r²SCAN predicts that TlCoUS3 (space group Cmcm) has a root mean square displacement (RMSD) of U along the crystallographic a axis at 298 K of 0.077 angstrom, an rms vibrational amplitude of U in the b direction at 298 K of 0.110 angstrom, a r.m.s. amplitude of thermal vibration of U along the c-axis at T = 298 K of 0.081 angstrom, a root mean square displacement (RMSD) of S along the crystallographic a axis at 298 K of 0.100 angstrom, an rms vibrational amplitude of S in the b direction at 298 K of 0.112 angstrom and a r.m.s. amplitude of thermal vibration of S along the c-axis at T = 298 K of 0.103 angstrom.

r²SCAN+U predicts that CuCoF₇ (space group Imma) has a root mean square displacement (RMSD) of F along the crystallographic a axis at 298 K of 0.123 angstrom, an rms vibrational amplitude of F in the b direction at 298 K of 0.136 angstrom and a r.m.s. amplitude of thermal vibration of F along the c-axis at T = 298 K of 0.151 angstrom.

r²SCAN+rVV10 predicts that hexagonal MnTe has a r.m.s. amplitude of thermal vibration of Mn along the c-axis at T = 298 K of 0.120 angstrom, a root-mean-square displacement of manganese perpendicular to the c axis at 298 K of 0.125 angstrom, a r.m.s. amplitude of thermal vibration of Te along the c-axis at T = 298 K of 0.103 angstrom and a root-mean-square displacement of tellurium perpendicular to the c axis at 298 K of 0.099 angstrom.

r²SCAN+rVV10 gives LaSeCl (space group Pnma) a root mean square displacement (RMSD) of Cl along the crystallographic a axis at 298 K of 0.096 angstrom, an rms vibrational amplitude of Cl in the b direction at 298 K of 0.095 angstrom and a r.m.s. amplitude of thermal vibration of Cl along the c-axis at T = 298 K of 0.091 angstrom.

r²SCAN gives baddeleyite-type TiO2 (space group P21/c) a root mean square displacement (RMSD) of Ti along the crystallographic a axis at 298 K of 0.060 angstrom, an rms vibrational amplitude of Ti in the b direction at 298 K of 0.056 angstrom, a r.m.s. amplitude of thermal vibration of Ti along the c-axis at T = 298 K of 0.057 angstrom, a root mean square displacement (RMSD) of O along the crystallographic a axis at 298 K of 0.068 angstrom, an rms vibrational amplitude of O in the b direction at 298 K of 0.072 angstrom and a r.m.s. amplitude of thermal vibration of O along the c-axis at T = 298 K of 0.071 angstrom.

r²SCAN gives NiC₂N₄H₂ (space group Pnnm) a root mean square displacement (RMSD) of Ni along the crystallographic a axis at 298 K of 0.097 angstrom, an rms vibrational amplitude of Ni in the b direction at 298 K of 0.082 angstrom, a r.m.s. amplitude of thermal vibration of Ni along the c-axis at T = 298 K of 0.107 angstrom, a root mean square displacement (RMSD) of C along the crystallographic a axis at 298 K of 0.106 angstrom, an rms vibrational amplitude of C in the b direction at 298 K of 0.091 angstrom and a r.m.s. amplitude of thermal vibration of C along the c-axis at T = 298 K of 0.109 angstrom.

r²SCAN+rVV10 predicts that Pt₂CrSe₆ (space group C2/m) has a root mean square displacement (RMSD) of Se along the crystallographic a axis at 298 K of 0.097 angstrom, an rms vibrational amplitude of Se in the b direction at 298 K of 0.097 angstrom and a r.m.s. amplitude of thermal vibration of Se along the c-axis at T = 298 K of 0.100 angstrom.